Simulation summary

## w-Zn₀.₆₇Mg₀.₃₃O with 4.17% Ce and 4.17% compensating vacancies on the cation sublattice, single-domain, fully relaxed Zn₂₈Mg₁₆Ce₂O₄₈ supercell, one special quasi-random structure
r²SCAN+rVV10 results
electronic (clamped-ion) part of the piezoelectric coefficient e33: -0.39 C/m²
e33, ionic part: 1.77 C/m²
clamped-ion elastic stiffness C33: 271 GPa

## polar orthorhombic (Pca21) HfO2 with Al on 6.25% of the cation sites and compensating vacancies on 1.56% of the O sites, (111) film at +2% biaxial strain, one quasi-random Hf30Al2O63 cell, single domain, axis 1 the long one and 3 along the polarization as counted from fluorite
r²SCAN+rVV10 results
electronic (clamped-ion) part of the piezoelectric coefficient e33: 0.46 C/m²
e33, ionic part: -1.81 C/m²
clamped-ion elastic stiffness C33: 450 GPa

## wurtzite Ga0.75Sc0.25N with Gd on 16.7% of the cation sites, stress-free, one quasi-random Ga28Sc12Gd8N48 cell, single domain
r²SCAN+rVV10 results
electronic (clamped-ion) part of the piezoelectric coefficient e33: -0.83 C/m²
e33, ionic part: 2.93 C/m²
clamped-ion elastic stiffness C33: 327 GPa

## wurtzite-type AlN doped with silicon on 2.08% of the cation sites and carbon on 2.08% of the anion sites, single-domain, fully relaxed Al₄₇SiCN₄₇ supercell, one special quasi-random structure
r²SCAN+rVV10 results
electronic (clamped-ion) part of the piezoelectric coefficient e33: -0.44 C/m²
e33, ionic part: 1.94 C/m²
clamped-ion elastic stiffness C33: 475 GPa